DFT results

Within DFT-LDA, Ba2SrSnO in P4/mmm (remark: doubtful: the cell and its end members may not have kept one structure) is found to have a mixing enthalpy with respect to Pm-3m Ba3SnO and Pm-3m Sr3SnO of 21.28 meV/atom.